Calculated properties

compound	system	functional	remark	result
transfer of one hydrogen atom from adsorbed CHNH to the Mo/N-terminated β-Mo$_2$N(001) surface to leave adsorbed CNH	-	harmonic transition-state theory on rev-vdW-DF2	this method missed its lab check on barriers	log10 of the rate constant of the forward reaction in s⁻¹ at 200 °C 8.2; log10 of the rate constant of the forward reaction in s⁻¹ at 300 °C 9.1; log10 of the rate constant of the forward reaction in s⁻¹ at 400 °C 9.7
MoBr$_2$* + H* → MoBr* + HBr* on Mo(111)	-	harmonic transition-state theory on rev-vdW-DF2	this method missed its lab check on barriers; probably too high; no saddle, and the path may rise further	log10 k$_{fwd}$ (s⁻¹ per site, unit coverages) at 200 °C -11.3; log10 k$_{fwd}$ (s⁻¹ per site, unit coverages) at 300 °C -6.8; log10 k$_{fwd}$ (s⁻¹ per site, unit coverages) at 400 °C -3.7; log10(k$_{rev}$/s⁻¹) at 300 °C, per site at unit coverages 13.1
CH$_3$N* dissociation to CH$_2$N* + H* at the (0001) surface of ruthenium	-	harmonic transition-state theory on r2SCAN+rVV10//rev-vdW-DF2	the same calculation in rev-vdW-DF2 missed its lab check on barriers	log10 of the rate constant of the forward reaction in s⁻¹ at 200 °C 7.2; log10 of the rate constant of the forward reaction in s⁻¹ at 300 °C 8.2; log10 of the rate constant of the forward reaction in s⁻¹ at 400 °C 8.9; log10(k$_{rev}$/s⁻¹) at 300 °C, per site at unit coverages 6.4
SiH$_3$OC(CH$_3$)(CHC(CH$_3$)(O))(a) → SiH$_2$OC(CH$_3$)(CHC(CH$_3$)(O))(a) + H(a) on nickel(111)	-	harmonic transition-state theory on RPBE//rev-vdW-DF2	a lower, chelated state may have been missed; it probably has a faster way to split; no saddle was found on the path; further bonds break past the saddle; the reactant is unbound in this method, so this means little	log10 of the rate constant of the forward reaction in s⁻¹ at 200 °C 12.8; log10 of the rate constant of the forward reaction in s⁻¹ at 300 °C 13.0; log10 of the rate constant of the forward reaction in s⁻¹ at 400 °C 13.1
loss of one H atom from adsorbed SiH$_2$Cl to the surface, forming SiHCl* and H*, on Si-terminated TaSi$_2$(10-12)	-	harmonic transition-state theory on rev-vdW-DF2	this method missed its lab check on barriers; further bonds break past the saddle	log10 of the rate constant of the forward reaction in s⁻¹ at 200 °C 13.0; log10 of the rate constant of the forward reaction in s⁻¹ at 300 °C 13.1; log10 of the rate constant of the forward reaction in s⁻¹ at 400 °C 13.1; log10(k$_{rev}$/s⁻¹) at 300 °C, per site at unit coverages 10.3
SiICH$_2$CHCH$_2$* fragmentation step giving CH$_2$CHCH$_2$* + SiI* on a CoSi(100) slab with an Co/Si mixed termination	-	harmonic transition-state theory on optB88-vdW//rev-vdW-DF2	the same calculation in rev-vdW-DF2 missed its lab check on barriers	log10 of the rate constant of the forward reaction in s⁻¹ at 200 °C 2.7; log10 of the rate constant of the forward reaction in s⁻¹ at 300 °C 4.5; log10 of the rate constant of the forward reaction in s⁻¹ at 400 °C 5.7; log10(k$_{rev}$/s⁻¹) at 300 °C, per site at unit coverages 5.5
surface step SiCl$_3$CH$_3$(ads) → CH$_3$(ads) + SiCl$_3$(ads) on CsCl-structured RuSi(110) with mixed Ru/Si termination	-	harmonic transition-state theory on r2SCAN+rVV10//rev-vdW-DF2	the same calculation in rev-vdW-DF2 missed its lab check on barriers; DFT didn't follow the whole path; an earlier saddle may be higher; further bonds break past the saddle	log10 of the rate constant of the forward reaction in s⁻¹ at 200 °C 2.0; log10 of the rate constant of the forward reaction in s⁻¹ at 300 °C 3.6; log10 of the rate constant of the forward reaction in s⁻¹ at 400 °C 4.7; log10(k$_{rev}$/s⁻¹) at 300 °C, per site at unit coverages 0.8; common logarithm of the reaction probability per molecule striking the surface from the gas at 300 °C -7.6
reaction Rh(acac)3* + H* → Rh(acac)2* + Hacac* on Rh(111)	Hacac: acetylacetone (enol), acac: acetylacetonate	harmonic transition-state theory on r2SCAN+rVV10//rev-vdW-DF2	the same calculation in rev-vdW-DF2 missed its lab check on barriers; the energy of spin polarization is rev-vdW-DF2's; only an estimate, as no saddle converged; the slab's lower magnetic state isn't used	log10 k$_{fwd}$ (s⁻¹ per site, unit coverages) at 200 °C -2.2; log10 k$_{fwd}$ (s⁻¹ per site, unit coverages) at 300 °C 0.7; log10 k$_{fwd}$ (s⁻¹ per site, unit coverages) at 400 °C 2.7; log10(k$_{rev}$/s⁻¹) at 300 °C, per site at unit coverages -9.7
the reaction Ir(EtCp)(cod)* → Ir(cyclo[C(CHCH3)CHCHCHCH])(cod)* + H* on Ir(111) precovered with 0.6 (EtCp) per nm²	1.61 nm² cell, cod: 1,5-cyclooctadiene	harmonic transition-state theory on optB88-vdW//rev-vdW-DF2	the same calculation in rev-vdW-DF2 missed its lab check on clean surfaces' barriers; may be too fast, as any rise to the separated fragments isn't counted	log10 of the rate constant of the forward reaction in s⁻¹ at 200 °C 3.3; log10 of the rate constant of the forward reaction in s⁻¹ at 300 °C 5.0; log10 of the rate constant of the forward reaction in s⁻¹ at 400 °C 6.1
reaction Ir(acac)(CO)* → Ir(CO)* + acac* on Al/Ir-terminated IrAl(110)	acac: acetylacetonate	harmonic transition-state theory on RPBE//rev-vdW-DF2	the barrier may be far too high, as the path may not begin at the reactant's lowest pose	log10 of the rate constant of the forward reaction in s⁻¹ at 200 °C 11.8; log10 of the rate constant of the forward reaction in s⁻¹ at 300 °C 12.3; log10 of the rate constant of the forward reaction in s⁻¹ at 400 °C 12.7; log10(k$_{rev}$/s⁻¹) at 300 °C, per site at unit coverages 11.2
bond scission in CHCC* giving CH* and C2* on the Si-terminated (111) facet of CoSi$_2$ bearing 16.1 Si adatoms per nm²	simulation cell of 1.12 nm² in the surface plane	harmonic transition-state theory on RPBE//rev-vdW-DF2	the barrier may be too high, as the path starts above the reactants' lowest state; the surface itself rearranges	log10 of the rate constant of the forward reaction in s⁻¹ at 200 °C -15.9; log10 of the rate constant of the forward reaction in s⁻¹ at 300 °C -10.9; log10 of the rate constant of the forward reaction in s⁻¹ at 400 °C -7.4
Al(C$_2$H$_5$)F$_2$* → Al(C$_2$H$_5$)F* + F* on Al/Ni-terminated NiAl(110)	-	harmonic transition-state theory on optB88-vdW//rev-vdW-DF2	the same calculation in rev-vdW-DF2 missed its lab check on barriers	log10 of the rate constant of the forward reaction in s⁻¹ at 200 °C 5.9; log10 of the rate constant of the forward reaction in s⁻¹ at 300 °C 7.2; log10 of the rate constant of the forward reaction in s⁻¹ at 400 °C 8.1; log10(k$_{rev}$/s⁻¹) at 300 °C, per site at unit coverages 12.5; common logarithm of the reaction probability per molecule striking the surface from the gas at 300 °C 0.0
cleavage of hydrogen from surface-bound CH$_2$NH$_2$, with CHNH$_2$ and H both staying adsorbed, on C54-TiSi$_2$(111) terminated by silicon	-	harmonic transition-state theory on RPBE//rev-vdW-DF2	-	log10 of the rate constant of the forward reaction in s⁻¹ at 200 °C 1.5; log10 of the rate constant of the forward reaction in s⁻¹ at 300 °C 3.5; log10 of the rate constant of the forward reaction in s⁻¹ at 400 °C 4.9; log10(k$_{rev}$/s⁻¹) at 300 °C, per site at unit coverages 6.8
the reaction WCl5* + Si* → WCl4* + SiCl* on W(110)	-	harmonic transition-state theory on RPBE//rev-vdW-DF2	a lower minimum lies just before the saddle; only an estimate, as no saddle converged	log10 k$_{fwd}$ (s⁻¹ per site, unit coverages) at 200 °C 3.6; log10 k$_{fwd}$ (s⁻¹ per site, unit coverages) at 300 °C 5.2; log10 k$_{fwd}$ (s⁻¹ per site, unit coverages) at 400 °C 6.4
reaction CuCl* + H* → Cu* + HCl* on Al-terminated θ-CuAl2(001)	-	harmonic transition-state theory on rev-vdW-DF2	this method missed its lab check on barriers; a lower minimum lies just before the saddle	log10 k$_{fwd}$ (s⁻¹ per site, unit coverages) at 200 °C -3.6; log10 k$_{fwd}$ (s⁻¹ per site, unit coverages) at 300 °C -0.6; log10 k$_{fwd}$ (s⁻¹ per site, unit coverages) at 400 °C 1.6
dissociation of adsorbed SiBr$_2$I into SiBr$_2$* and I* on Si-terminated t-MoSi$_2$(112) (tetragonal)	-	harmonic transition-state theory on rev-vdW-DF2	this method missed its lab check on barriers; the saddle is mainly another motion than the bond's breaking	log10 of the rate constant of the forward reaction in s⁻¹ at 200 °C 11.8; log10 of the rate constant of the forward reaction in s⁻¹ at 300 °C 11.9; log10 of the rate constant of the forward reaction in s⁻¹ at 400 °C 11.9; log10(k$_{rev}$/s⁻¹) at 300 °C, per site at unit coverages 7.9
reaction PtF6* + Si* → PtF5* + SiF* on Si-terminated PtSi(011) (axes b < a < c)	-	harmonic transition-state theory on r2SCAN+rVV10//rev-vdW-DF2	the same calculation in rev-vdW-DF2 missed its lab check on barriers; the surface itself rearranges; DFT didn't follow the whole path	log10 k$_{fwd}$ (s⁻¹ per site, unit coverages) at 200 °C 2.5; log10 k$_{fwd}$ (s⁻¹ per site, unit coverages) at 300 °C 4.2; log10 k$_{fwd}$ (s⁻¹ per site, unit coverages) at 400 °C 5.4; log10(k$_{rev}$/s⁻¹) at 300 °C, per site at unit coverages -15.1
reaction Al(CH3CH(CH2)CH3)2(CH2CHCH2)* → Al(CH3CH(CH2)CH3)(CH2CHCH2)* + CH3CH(CH2)CH3* on Al/Rh-terminated RhAl(110)	-	harmonic transition-state theory on RPBE//rev-vdW-DF2	a bond is so stretched that an adsorbate may be little more than its pieces; no saddle was found on the path	log10 of the rate constant of the forward reaction in s⁻¹ at 200 °C 10.0; log10 of the rate constant of the forward reaction in s⁻¹ at 300 °C 10.7; log10 of the rate constant of the forward reaction in s⁻¹ at 400 °C 11.1
the reaction SiH3I* → SiH3* + I* on Ni/Si-terminated NiSi(111)	-	harmonic transition-state theory on rev-vdW-DF2	this method missed its lab check on barriers; the saddle is mainly another motion than the bond's breaking	log10 of the rate constant of the forward reaction in s⁻¹ at 200 °C 9.8; log10 of the rate constant of the forward reaction in s⁻¹ at 300 °C 10.1; log10 of the rate constant of the forward reaction in s⁻¹ at 400 °C 10.4; log10(k$_{rev}$/s⁻¹) at 300 °C, per site at unit coverages -1.7; common logarithm of the reaction probability per molecule striking the surface from the gas at 300 °C -1.1
Al–I scission reaction Al(C5H7O2)I2* → Al(C5H7O2)I* + I* (C5H7O2 = acac) on Al/Co-terminated CoAl(110)	acac: acetylacetonate	harmonic transition-state theory on rev-vdW-DF2	this method missed its lab check on barriers; an adsorbate has partly split; the barrier may be far too high, as the path may not begin at the reactant's lowest pose	log10 of the rate constant of the forward reaction in s⁻¹ at 200 °C 0.9; log10 of the rate constant of the forward reaction in s⁻¹ at 300 °C 2.7; log10 of the rate constant of the forward reaction in s⁻¹ at 400 °C 3.9
the reaction Si2* → 2 Si* on Si-terminated NbSi2(10-12)	-	harmonic transition-state theory on rev-vdW-DF2	this method missed its lab check on barriers; the saddle has no imaginary mode on a rigid slab	log10 of the rate constant of the forward reaction in s⁻¹ at 200 °C 7.0; log10 of the rate constant of the forward reaction in s⁻¹ at 300 °C 8.0; log10 of the rate constant of the forward reaction in s⁻¹ at 400 °C 8.7; log10(k$_{rev}$/s⁻¹) at 300 °C, per site at unit coverages 11.5
*CH$_3$NH → *CH$_3$ + *NH on the Al-terminated (110) facet of Al$_3$Ti	-	harmonic transition-state theory on r2SCAN+rVV10//rev-vdW-DF2	the same calculation in rev-vdW-DF2 missed its lab check on barriers	log10 of the rate constant of the forward reaction in s⁻¹ at 200 °C -5.1; log10 of the rate constant of the forward reaction in s⁻¹ at 300 °C -1.8; log10 of the rate constant of the forward reaction in s⁻¹ at 400 °C 0.5; log10(k$_{rev}$/s⁻¹) at 300 °C, per site at unit coverages -7.3
CHCCHO* dissociation to CHCCO* + H* at the (111) surface of copper	-	harmonic transition-state theory on rev-vdW-DF2	this method missed its lab check on barriers	log10 of the rate constant of the forward reaction in s⁻¹ at 200 °C 2.6; log10 of the rate constant of the forward reaction in s⁻¹ at 300 °C 4.6; log10 of the rate constant of the forward reaction in s⁻¹ at 400 °C 5.9; log10(k$_{rev}$/s⁻¹) at 300 °C, per site at unit coverages 6.3; common logarithm of the reaction probability per molecule striking the surface from the gas at 300 °C 0.0
loss of one H atom from adsorbed AlH$_2$(CH$_3$) to the surface, forming AlH(CH$_3$)* and H*, on Al-terminated Al$_3$Ta(110)	-	harmonic transition-state theory on rev-vdW-DF2	this method missed its lab check on barriers	log10 of the rate constant of the forward reaction in s⁻¹ at 200 °C 6.4; log10 of the rate constant of the forward reaction in s⁻¹ at 300 °C 7.8; log10 of the rate constant of the forward reaction in s⁻¹ at 400 °C 8.7; common logarithm of the reaction probability per molecule striking the surface from the gas at 300 °C 0.0